First-principles data

- CuHfS4Sc (Imma), Gd substitutional on Cu (Gd(Cu)): HSE06 (remark: further charges may be stable; 4f levels left out) E(+2/+1) - E_VBM 0.87 eV, E_CBM - E(+2/+1) 0.03 eV, E(+1/0) - E_VBM 0.90 eV, E_CBM - E(+1/0) 0.00 eV
- chalcopyrite As2MgSn (I-42d), Al substitutional on Sn (Al(Sn)): r2SCAN+rVV10 with HSE06 band edges E(0/−1) - E_VBM 0.03 eV, E_CBM - E(0/−1) 1.27 eV
- cubic In2O3, W–C complex (W(In)–C(O)): HSE06 (remark: C_O–W_In(+5) has rearranged away from the named sites; the host may rearrange around C_O–W_In(+5); C_O–W_In(+5) may not be converged; a level of C_O–W_In may be missing) E(+5/+3) - E_VBM 1.27 eV, E_CBM - E(+5/+3) 1.34 eV
- MgS3Zn2 (Imm2), N substitutional on S (N(S)), Wyckoff site 2b, x = 0, y = 0.5, z = 0.23: HSE06 E(+3/+2) - E_VBM 0.05 eV, E_CBM - E(+3/+2) 3.65 eV, E(0/−1) - E_VBM 0.64 eV, E_CBM - E(0/−1) 3.05 eV
- monoclinic O2Zr (P21/c), H–Al complex (H(i)–Al(Zr)): r2SCAN E(+1/0) - E_VBM -0.02 eV, E(0/−2) - E_VBM 3.57 eV
- Cd3ZnTe4 (P-43m), Al on Zn's site: r2SCAN+rVV10 with HSE06 band edges E(+1/0) - E_VBM 1.70 eV, E_CBM - E(+1/0) 0.01 eV
- GaIn3N4 (Cm), Mg substitutional on In (Mg(In)), at (0, 0, 0), Wyckoff 2a: r2SCAN with HSE06 band edges E(0/−1) - E_VBM 0.06 eV, E_CBM - E(0/−1) 0.95 eV
- ZnSiAsP (Cc), As vacancy: r2SCAN with HSE06 band edges E(+1/0) - E_VBM 0.69 eV, E_CBM - E(+1/0) 1.11 eV, E(0/−1) - E_VBM 1.18 eV, E_CBM - E(0/−1) 0.63 eV
- Al7N8Sc (Cm), N vacancy (V(N)), at (0.76, 0, 0.65), Wyckoff 2a: HSE06 (remark: further charges may be stable) E(0/−1) - E_VBM 4.30 eV, E_CBM - E(0/−1) 1.08 eV, E(−1/−2) - E_VBM 5.08 eV, E_CBM - E(−1/−2) 0.30 eV
- AsFHg2O4 (C2/c), Co substitutional on Hg (Co(Hg)), 8f (0.15, 0.39, 0.84): r2SCAN with HSE06 band edges E(+1/0) - E_VBM 1.39 eV, E_CBM - E(+1/0) 0.82 eV
- HfS2 (R-3m), Al substitutional on Hf (Al(Hf)): DD-RSH-CAM (remark: further charges may be stable) E(+1/−1) - E_VBM 0.41 eV, E_CBM - E(+1/−1) 1.64 eV
- BaHf2O5 (C2/m), Hf self-interstitial (Hf(i)): HSE06 E(+4/+3) - E_VBM 4.12 eV, E_CBM - E(+4/+3) 0.99 eV, E(+3/+2) - E_VBM 4.21 eV, E_CBM - E(+3/+2) 0.90 eV
- AlBaGaTe4 (P4/nbm), La substitutional on Ba (La(Ba)): HSE06 E(+1/0) - E_VBM 1.63 eV, E_CBM - E(+1/0) 0.04 eV
- zircon-type O4SiZr, Y–La complex (Y(Zr)–La(Zr)): HSE06 E(0/−1) - E_VBM 0.46 eV, E_CBM - E(0/−1) 5.99 eV, E(−1/−2) - E_VBM 0.81 eV, E_CBM - E(−1/−2) 5.65 eV
- MgS4Zn3 (I-42m), S-on-Zn antisite (S(Zn)), crystallographic site 4d, (x, y, z) = (0, 0.5, 0.25): HSE06 (remark: further charges may be stable) E(−1/−2) - E_VBM 2.44 eV, E_CBM - E(−1/−2) 1.17 eV
- cubic O3Y2 (Ia-3), oxygen divacancy (V(O)–V(O)): PBE0 E(+4/+3) - E_VBM 2.86 eV, E(+3/+2) - E_VBM 3.10 eV, E(+2/+1) - E_VBM 4.04 eV, E(+1/0) - E_VBM 4.96 eV, E(0/−1) - E_VBM 5.61 eV